Simulation summary

- ilmenite lithium niobate: DFT-PBEsol (remark: doubtful: it includes the strain energy of another functional's geometry) ΔE (vs. R-3c phase) -12.66 meV/atom
- orthorhombic yttrium orthoaluminate (Imma): LDA (VWN) (remark: doubtful: it includes the strain energy of another functional's geometry) ΔE (vs. R-3c phase) -1.92 meV/atom
- beta-gallium oxide: DFT-PBE (remark: doubtful: it includes the strain energy of another functional's geometry) ΔE (vs. R-3c phase) -27.68 meV/atom
- Rh2O3(II)-type indium oxide: DFT-PBE (remark: doubtful: it includes the strain energy of another functional's geometry) ΔE (vs. R-3c phase) 20.95 meV/atom